Calculated properties

| crystal | space group | functional | states at the Fermi level [per eV per atom] |
|---|---|---|---|
| FeGaRuO6 | P-31c | r2SCAN+U | 0.25 |
| Ca4Pd2Al3 | C2/m | r2SCAN | 0.53 |
| SrAu3Sb | Cmcm | r2SCAN+rVV10 | 0.35 |
| RhZn3 | I4/mmm | r2SCAN | 0.31 |
| Mg16CoAl12 | Cm | r2SCAN | 0.35 |
| Y3Fe2Co7 | R-3m | r2SCAN | 0.63 |
| Sr2Cu4AgSb3 | P-4m2 | r2SCAN | 0.26 |
| ErRh3Si2 | Imma | r2SCAN | 0.15 |